Calculated properties

| compound | symmetry | system | theory | remark | result |
|---|---|---|---|---|---|
| Pd2Ta (001) | I4/mmm, #139 | film thickness 16.7 Å | optB88-vdW | - | DOS within ~0.2 eV of E_F 0.634 states/eV per atom |
| InNiO3 | Pnma | (001) surface, 10.2 Å film | PET-OMat-S (machine-learned potential) | - | surface energy per unit area 1.2 J m⁻² |
| SnAuCa4N2 (110) | Amm2, #38 | film thickness 4.3 Å | HSE06 | - | DOS within ~0.2 eV of E_F 0.354 states/eV per atom |
| AgPd6Fe2 | - | slab cut parallel to the (001) plane, thickness: approx. 8 Å, indexing: ordered cell | HSE06 | - | DOS within ~0.2 eV of E_F 0.355 states/eV per atom; spin polarization near the Fermi level -38.85 %; maximum local spin moment 3.696 μB |
| Y4CoPd | C2/c | (010) surface, 13.1 Å film | r²SCAN | - | surface energy per unit area 0.9 J m⁻² |
| NaKCsP | P-3m1, #164 | neutral potassium vacancy, 32-site supercell | GGA-PBEsol | - | total magnetic moment per cell 0.999 μB; maximum local spin moment 0.171 μB |
| Zn4Cu4Ca (100) | I4/m, #87 | film thickness 8.2 Å | rMS-RPBEl | doubtful: it includes the strain energy of another functional's geometry | surface energy per unit area 0.6 J m⁻² |
| CuNi4 | I4/mmm, #139 | - | EAM (force field) | - | B_0 167 GPa |
| PdTa (100) | P4/nmm, #129 | film thickness 4.9 Å | GGA-PBEsol | - | surface energy per unit area 2.7 J m⁻² |
| ReCrPbSrO6 | F-43m, #216 | - | MACE-MPA-0 (machine-learned potential) | doubtful: the cell and its end members may not have kept one structure | mixing enthalpy with respect to Fm-3m Sr2CrReO6 and Fm-3m Pb2CrReO6 8.917 meV atom⁻¹ |
| YAsS | Pnma, #62 | - | LDA | doubtful: it includes the strain energy of another functional's geometry | ΔH_f -1.8 eV per atom |
| Sn2AuAg5 | Amm2, #38 | - | PET-OMat-S (machine-learned potential) | doubtful: the cell and its end members may not have kept one structure | mixing enthalpy with respect to Cmcm Au3Sn and Cmcm Ag3Sn -3.814 meV atom⁻¹ |
| Bi2SbGaTe6 | Pm, #6 | 2D slab, 1L nanosheet | HSE06 | - | calculated direct band gap 1.004 eV |
| SnGe2C3Si2 | P1, #1 | - | revTPSS | doubtful: it includes the strain energy of another functional's geometry | ΔH_f 0.3 eV per atom |
| HfTi3C2N2 | P4mm | (110) surface, 4.4 Å film | vdW-DF-C09 | doubtful: it includes the strain energy of another functional's geometry | surface energy per unit area 2.1 J m⁻² |
| CrCsP2S7 | C2, #5 | substitutional nitrogen impurity at the sulfur site (site 4 of 4), sublattice concentration 1/28 | r²SCAN | - | unit-cell parameter a 8.568 Å; lattice constant b 9.647 Å; cell parameter along the c axis 6.960 Å; average nearest-neighbor distance at the doped site 1.639 Å; change in average atomic volume -0.596 % |